Computed values

According to PBEsol, Sr2Ni9Ga (space group Cmmm) has a density of states within about 0.4 eV of the Fermi level of 1.330 states/eV per atom, a spin polarisation near the Fermi level of -21.59 % and a largest spin moment on one atom of 0.349 μB.
According to PBEsol, a (010) surface slab of Cs2HOCl (about 9 Å thick (on the ordered crystal's own axes)) has a computed smallest direct gap of 3.333 eV.
According to MVS, the (001) surface of Ca2SiO4 (space group C2/c) (5.9 Å film) has a computed smallest direct gap of 4.969 eV.
At the vdW-DF-cx level, an Au_Pt center (next to 8 Pt and 4 Y) in YCrPt6 (space group P4/mmm) (1 in 24) (remark: doubtful: it includes the strain energy of another functional's geometry) shows a substitution energy of 0.4 eV.
According to r²SCAN, W substituting for Ta in monoclinic LaTaO4 (space group P21/c) (1 in 4) has a lattice constant a of 7.678 Å, a lattice constant b of 5.554 Å, a lattice constant c of 7.833 Å, a mean distance from the doped site to its 6 nearest neighbours of 1.982 Å and a change in volume per atom of -0.272 %.
At the PBEsol level, a Br_S center in MgHgS2 (space group I-42d) (1 in 16) shows a substitution energy of 0.4 eV.
At the r²SCAN level, a (100) slab of CaRuRhC2 (space group I-4m2) (7.4 Å film) shows a density of states within about 0.2 eV of the Fermi level of 0.289 states/eV per atom.
According to r²SCAN, the (10-11) surface of Fe7Pt6 (space group R-3m) (4.1 Å film) (remark: doubtful: it includes the strain energy of another functional's geometry) has a surface energy of 1.9 J/m².
According to PBEsol, an In_Zn× center in AgZnIn (space group P3m1) (27-atom cell, from the pure elements) (remark: doubtful) has a defect formation energy of -0.1 eV.
According to r²SCAN, Nb substituting for W in HfW4O12 (space group I4/mmm) (1 in 16) has a lattice constant a of 7.611 Å, a lattice constant c of 7.289 Å, a mean distance from the doped site to its 6 nearest neighbours of 1.983 Å and a change in volume per atom of 0.239 %.
According to HSE06, the (101) surface of Ti5Ga3 (space group I4/mcm) (8.9 Å film) (remark: doubtful: it includes the strain energy of another functional's geometry) has a surface energy of 1.9 J/m².
At the BEEF-vdW level, a neutral Zn vacancy (site 3 of 3) in MgPd6Zn5 (space group Cmmm) (36-atom cell, from the pure elements) (remark: doubtful: it includes the strain energy of another functional's geometry) shows a defect formation energy of 1.1 eV.
According to HSE06, CsRb2K2LiBi2 (space group R-3m) has a density of 3.891 g/cm³, a mean distance to the nearest neighbour of 3.378 Å, a lattice constant a of 6.280 Å, a lattice constant c of 30.25 Å, a mean distance from Rb to its 14 nearest neighbours of 4.112 Å and a mean distance from Cs to its 14 nearest neighbours of 4.104 Å.
At the PBEsol level, the (11-20) surface of BaSr2Cu (space group R-3m) (10.9 Å film) shows a density of states within about 0.2 eV of the Fermi level of 1.332 states/eV per atom.
At the r2SCAN+SOC level, a (100) slab of Hf5TiN5 (space group C2/m) (14.1 Å film) shows a work function of 3.3 eV.
At the HSE06 level, a (010) surface slab of VNi2Ge (about 8 Å thick (on the ordered crystal's own axes), with Co for the outermost Ni) shows a density of states within about 0.2 eV of the Fermi level of 0.532 states/eV per atom.
According to r²SCAN, a Bi_Te center in AuSbTe2 (space group Cmmm) (1 in 16) has a density of states within about 0.4 eV of the Fermi level of 0.454 states/eV per atom.
At the HSE06 level, Ag substituting for Ti (site 2 of 4) in Ti5NbC3 (space group C2/m) (1 in 20) shows a density of states within about 0.4 eV of the Fermi level of 0.416 states/eV per atom.
At the LDA level, the (11-20) surface of GaAlSe3 (space group R3c) (12.9 Å film) (remark: doubtful: the cells may differ in a second way, such as a distortion that only some of them made, so their differences needn't come from the stated change) shows a computed smallest direct gap of 0.981 eV.
According to PBEsol, a Sn_W center in barium tungsten oxide (BaWO4) (space group C2/c) (1 in 4) has a net spin moment of the cell of 2 μB and a largest spin moment on one atom of 0.516 μB.
According to SG4, a Pb_Ge center (site 3 of 3) in Sr4SiGe3 (space group Pmm2) (1 in 12) (remark: doubtful: it includes the strain energy of another functional's geometry) has a substitution energy of 0.5 eV.
At the PBEsol level, a (11-20) film of AgZnGa (about 9 Å thick, with Cu for the outermost Ag) (remark: doubtful) shows a density of states within about 0.2 eV of the Fermi level of 0.297 states/eV per atom.
At the r²SCAN level, a (100) slab of Nb5Sn (space group Cmmm) (6.9 Å film) shows a density of states within about 0.2 eV of the Fermi level of 1.025 states/eV per atom.
At the r²SCAN level, Sc4Ni2ZnGa (space group R-3m) shows a density of states within about 0.4 eV of the Fermi level of 0.648 states/eV per atom.